Computed values

HgZn₄Se₃STe in Pm, #6 was studied in PBE0, where its calculated band gap Eg equals 0.8 eV.
Within MACE-MPA-0 (machine-learned potential), LaAg8Te6 in R-3 is found to have a C11 of 14.57 GPa, a C12 of 13.12 GPa, a C13 of 4.10 GPa, a C33 of 38.30 GPa and a C44 of 4.28 GPa.
Within SG4, ordered ZrIn₀.₅Al₀.₅ in Pmmm, #47 (remark: without LO-TO splitting) is found to have a highest optical phonon frequency at Γ of 269 cm-1.
Within rVV10, a freestanding sheet of RhNi₃Se₈ in P3̄m1, #164 (layer number N = 1) is found to have a cleavage energy Ecl of 0.7 J/m^2.
Within PET-OMat-S (machine-learned potential), MgHg₄STe₄ in Imm2, #44 is found to have a bulk modulus B0 of 35 GPa.
Within TASK, the neutral point defect V_{Fe} in Mg₂FeCo₃ in R3̄m, #166 (24-site supercell) is found to have a mean density of states in a window of roughly ±0.4 eV centred on EF of 0.650 states/eV per atom, a spin polarisation of the electronic states near the Fermi level of -53.34 %, a total spin moment per cell of 27.76 μ_B and a maximum site-projected spin moment of 2.994 μ_B.
Li₂BaO₂ in P3̄m1, #164 was studied in rigid-ion Morse (force field), where its C44 equals 43.43 GPa, its Poisson's ratio (Voigt–Reuss–Hill average) equals 0.295, its aggregate compressional wave velocity VP equals 4.859 km/s, its transverse wave speed cT in a polycrystalline solid equals 2.620 km/s and its Debye temperature from elastic constants equals 369.6 K.
InAlTe2 in R3m was studied in r²SCAN+SOC, where its volume per atom equals 29 Å^3/atom.
Within HSE06, KCrS2O8 in P-3 is found to have a calculated largest energy gap near the Fermi level of 5.049 eV, a calculated E_gap (HOMO-LUMO) of 5.049 eV and a maximum site-projected spin moment of 2.607 μ_B.
Within PET-OMat-S (machine-learned potential), Au3In3Sn in R-3 is found to have a G_VRH of 6.40 GPa, a Hill Young's modulus EH of 18.46 GPa, a C11 of 66.71 GPa, a C12 of 56.04 GPa, a C13 of 44.24 GPa and a C33 of 55.99 GPa.
Within PBEsol, the (110) surface of Cs2NaFeCl6 double perovskite in Fm-3m (10.9 Å film) is found to have a surface energy of 0.2 J/m^2.
Within WC, the neutral point defect V_{Cu} in AgCu₂ in Fd3̄m, #227 (24-site supercell) is found to have a mean density of states in a window of roughly ±0.4 eV centred on EF of 0.318 states/eV per atom.